At the rev-vdW-DF2 level, the Cl adatom on Mo(111) (1.9 Cl atoms/nm², most stable site) shows a z(Cl) − z(top atoms of clean surface) of 1.64 angstrom, a distance between Cl and the closest Mo atom of 2.49 angstrom and a net charge on chlorine (Bader partitioning) of -0.64 e.
According to rev-vdW-DF2, the Cl adatom on Ta(110) (1.6 Cl atoms/nm², most stable site) has a z(Cl) − z(top atoms of clean surface) of 1.86 angstrom, a distance between Cl and the closest Ta atom of 2.56 angstrom and a net charge on chlorine (Bader partitioning) of -0.70 e.